{"formula": "Mg₃Ga₂S₆", "sg": "No. 146", "xc": "DFT (r2SCAN)", "density [g/cm³]": 2.64, "ΔE vs. competing phases [meV per atom]": 54, "cohesive energy [eV atom⁻¹]": 3.84}
{"formula": "Zn₃WN₄", "sg": "No. 31", "xc": "DFT (r2SCAN)", "density [g/cm³]": 7.41, "ΔE vs. competing phases [meV per atom]": -187, "cohesive energy [eV atom⁻¹]": 4.35}
{"formula": "Ta5Be2As", "sg": "I4/mcm", "xc": "DFT (r2SCAN)", "density [g/cm³]": 13.83, "ΔE vs. competing phases [meV per atom]": -37, "cohesive energy [eV atom⁻¹]": 6.68, "density of states at the Fermi energy [per eV per atom]": 0.55}
{"formula": "HgSb2O6", "sg": "P-31m", "xc": "DFT (r2SCAN)", "density [g/cm³]": 7.50, "ΔE vs. competing phases [meV per atom]": -11, "cohesive energy [eV atom⁻¹]": 3.79}
{"formula": "Sr3Ag3In8", "sg": "Immm", "xc": "r2SCAN+rVV10", "density [g/cm³]": 7.05, "ΔE vs. competing phases [meV per atom]": 14, "cohesive energy [eV atom⁻¹]": 3.03, "density of states at the Fermi energy [per eV per atom]": 0.28}
{"formula": "Cu2Pd3Se4", "sg": "P21/c", "expt.": "density = 8.02 g/cm³ (jagueite, natural, slightly Ag-bearing, X-ray density)", "xc": "DFT (r2SCAN)", "density [g/cm³]": 7.91, "ΔE vs. competing phases [meV per atom]": 26, "cohesive energy [eV atom⁻¹]": 3.64, "density of states at the Fermi energy [per eV per atom]": 0.15}
{"formula": "Nb₃Se₂", "sg": "No. 164", "xc": "r2SCAN+D4", "density [g/cm³]": 7.04, "ΔE vs. competing phases [meV per atom]": 296, "density of states at the Fermi energy [per eV per atom]": 0.63}
{"formula": "NaSr₂AlP₃", "sg": "No. 12", "xc": "r2SCAN+rVV10", "density [g/cm³]": 3.19, "ΔE vs. competing phases [meV per atom]": -13, "cohesive energy [eV atom⁻¹]": 3.86}
{"formula": "C14 CeOs2", "sg": "P63/mmc", "xc": "DFT (r2SCAN)", "density [g/cm³]": 15.81, "ΔE vs. competing phases [meV per atom]": -109, "cohesive energy [eV atom⁻¹]": 6.98, "density of states at the Fermi energy [per eV per atom]": 1.04}
{"formula": "Cu₆TaVS₈", "sg": "No. 115", "xc": "hybrid DFT (HSE06)", "density [g/cm³]": 4.30, "ΔE vs. competing phases [meV per atom]": 0}
{"formula": "HeZr₃Ni₆Si₆", "sg": "No. 2", "case": "spin-paired calculation", "xc": "DFT (r2SCAN)", "density [g/cm³]": 6.29, "cohesive energy [eV atom⁻¹]": 5.11, "density of states at the Fermi energy [per eV per atom]": 0.407}
{"formula": "Mg15SnNb32O96", "sg": "C2", "xc": "DFT (r2SCAN)", "density [g/cm³]": 5.02, "ΔE vs. competing phases [meV per atom]": 10, "cohesive energy [eV atom⁻¹]": 6.48}
{"formula": "Zn2PN3", "sg": "Cmc21", "xc": "DFT (r2SCAN)", "density [g/cm³]": 5.39, "ΔE vs. competing phases [meV per atom]": -202, "cohesive energy [eV atom⁻¹]": 3.98}
{"formula": "VO2(B)", "sg": "C2/m", "expt.": "density = 4.05 g/cm³ (VO2(B))", "xc": "r2SCAN+U", "density [g/cm³]": 4.03, "ΔE vs. competing phases [meV per atom]": 8, "density of states at the Fermi energy [per eV per atom]": 0.25}
{"formula": "Pd5Al2Si", "sg": "Pbam", "xc": "DFT (r2SCAN)", "density [g/cm³]": 8.97, "ΔE vs. competing phases [meV per atom]": 30, "cohesive energy [eV atom⁻¹]": 4.81, "density of states at the Fermi energy [per eV per atom]": 0.35}
{"formula": "Ni3Ti-type TiPd₃", "xc": "DFT (r2SCAN)", "density [g/cm³]": 10.33, "ΔE vs. competing phases [meV per atom]": -83, "cohesive energy [eV atom⁻¹]": 4.90, "density of states at the Fermi energy [per eV per atom]": 0.31}
{"formula": "Y₆Sb₅Te", "sg": "No. 12", "xc": "r2SCAN+rVV10", "density [g/cm³]": 5.96, "ΔE vs. competing phases [meV per atom]": -4, "cohesive energy [eV atom⁻¹]": 5.01, "density of states at the Fermi energy [per eV per atom]": 0.19}
{"formula": "MgZn2S3", "sg": "Cmc21", "xc": "r2SCAN+rVV10", "density [g/cm³]": 3.41, "ΔE vs. competing phases [meV per atom]": 27, "cohesive energy [eV atom⁻¹]": 3.58}
{"formula": "Mn12Ge5", "sg": "R32", "xc": "DFT (r2SCAN)", "density [g/cm³]": 6.78, "ΔE vs. competing phases [meV per atom]": 27, "cohesive energy [eV atom⁻¹]": 3.56, "density of states at the Fermi energy [per eV per atom]": 0.62}
{"formula": "ZnNi₂WO₆", "sg": "No. 146", "xc": "DFT (r2SCAN)", "density [g/cm³]": 7.36, "ΔE vs. competing phases [meV per atom]": 44, "cohesive energy [eV atom⁻¹]": 5.29}
{"formula": "NiIn₁₅Te₈S₁₆", "sg": "No. 8", "xc": "HSEsol", "density [g/cm³]": 4.46, "ΔE vs. competing phases [meV per atom]": 70}
{"formula": "pseudocubic cadmium indium selenide", "expt.": "density = 5.54 g/cm³ (direct experimental density, not x-ray)", "xc": "r2SCAN+rVV10", "density [g/cm³]": 5.45, "ΔE vs. competing phases [meV per atom]": -22, "cohesive energy [eV atom⁻¹]": 3.19}
{"formula": "CuSCN (cuprous thiocyanate)", "sg": "No. 186", "expt.": "CuSCN (phase not stated): density = 2843 kg/m³ (298 K)", "xc": "DFT (r2SCAN)", "density [g/cm³]": 2.98, "ΔE vs. competing phases [meV per atom]": 286, "cohesive energy [eV atom⁻¹]": 4.68}
{"formula": "stumpflite (PtSb)", "xc": "DFT (r2SCAN)", "density [g/cm³]": 12.59, "ΔE vs. competing phases [meV per atom]": 12, "cohesive energy [eV atom⁻¹]": 4.54, "density of states at the Fermi energy [per eV per atom]": 0.45}
{"formula": "Cu₂ZnSiTe₂S₂", "sg": "No. 42", "xc": "r2SCAN+rVV10", "density [g/cm³]": 5.15, "ΔE vs. competing phases [meV per atom]": 79, "cohesive energy [eV atom⁻¹]": 3.60}
{"formula": "Sr4CaO5", "sg": "I4/m", "xc": "DFT (r2SCAN)", "density [g/cm³]": 4.73, "ΔE vs. competing phases [meV per atom]": 20, "cohesive energy [eV atom⁻¹]": 5.35}
{"formula": "delafossite silver gallate", "sg": "No. 166", "xc": "DFT (r2SCAN)", "density [g/cm³]": 7.24, "ΔE vs. competing phases [meV per atom]": -65, "cohesive energy [eV atom⁻¹]": 4.24}
{"formula": "Ta₂MnOs", "sg": "No. 225", "xc": "DFT (r2SCAN)", "density [g/cm³]": 16.55, "ΔE vs. competing phases [meV per atom]": 44, "cohesive energy [eV atom⁻¹]": 7.07, "density of states at the Fermi energy [per eV per atom]": 0.62}
{"formula": "Y₆In₂O", "sg": "No. 164", "xc": "DFT (r2SCAN)", "density [g/cm³]": 5.68, "ΔE vs. competing phases [meV per atom]": 25, "cohesive energy [eV atom⁻¹]": 4.62, "density of states at the Fermi energy [per eV per atom]": 0.48}
{"formula": "SrGaAlTe₄", "sg": "No. 125", "xc": "r2SCAN+rVV10", "density [g/cm³]": 5.04, "ΔE vs. competing phases [meV per atom]": 1, "cohesive energy [eV atom⁻¹]": 3.61}
{"formula": "Fe₆Ga₂B", "sg": "No. 225", "xc": "DFT (r2SCAN)", "density [g/cm³]": 7.58, "ΔE vs. competing phases [meV per atom]": 146, "cohesive energy [eV atom⁻¹]": 4.44, "density of states at the Fermi energy [per eV per atom]": 0.80}
{"formula": "Ba₁₅Cu₃₂GeO₃₂", "sg": "No. 119", "xc": "DFT (r2SCAN)", "density [g/cm³]": 5.97, "ΔE vs. competing phases [meV per atom]": 67, "cohesive energy [eV atom⁻¹]": 4.55}